Calculations on a Ga atom (bonded to 4 O; 2.78 Å from the defect) at interstitial H (charge -1; as a hydroxyl; nearest metals Ga at 2.5 Å, Ga at 2.5 Å, Ga at 2.8 Å, Ga at 2.9 Å and In at 3.0 Å) in InGaZnO$_{4}$ in the amorphous phase with LAK on r²SCAN geometries (remark: such values missed their lab check; a learned potential made the glass; metals trap two of the electrons, and in HSE06 such forms are almost never as stable as charge +1; includes a lasting rearrangement of the glass) yield a quadrupole coupling C_Q of ⁷¹Ga of 16.6 MHz.

With DFT-r2SCAN, we obtain for a Ga atom (bonded to 4 O; 3.85 Å from the defect) at interstitial H (charge +1; as a hydroxyl; nearest metals Ga at 2.5 Å, In at 2.7 Å, In at 3.0 Å, In at 3.3 Å and Zn at 3.5 Å) in amorphous InGaZnO_x (In/Ga/Zn molar ratio 2/1/1) (remark: such values missed their lab check; a learned potential made the glass) a quadrupole coupling C_Q of ⁷¹Ga of 20.2 MHz and a field-gradient asymmetry η of 0.25.

With HSE06 on r²SCAN geometries, we obtain for a Ga atom (neighbours O at 1.89, 1.92 and 1.97 Å; H at 1.55 Å; nearest metal Ga at 3.12 Å; 1.55 Å from the defect) at interstitial H (charge -1; as H on metal; nearest metals Ga at 1.6 Å, Ga at 2.4 Å, Ga at 2.6 Å, Ga at 2.9 Å and Ga at 2.9 Å) in amorphous Ga2O3 (remark: such values missed their lab check; a learned potential made the glass; the structure isn't a minimum in HSE06; usually not the lowest form at this charge; the sign means little, as η is near 1) a quadrupole coupling C_Q of ⁷¹Ga of 17.5 MHz and a field-gradient asymmetry η of 0.92.

With HSE06 on r²SCAN geometries, we obtain for a Ga atom (bonded to 4 O; 3.60 Å from the defect) at interstitial H (charge -1; as H on metal; nearest metals Ga at 1.6 Å, Ga at 2.5 Å, Ga at 2.8 Å, Ga at 3.0 Å and Ga at 3.3 Å) in amorphous Ga-Zn oxide (Ga:Zn = 5:1) (remark: such values missed their lab check; a learned potential made the glass; usually not the lowest form at this charge) a quadrupole coupling C_Q of ⁷¹Ga of -17.8 MHz.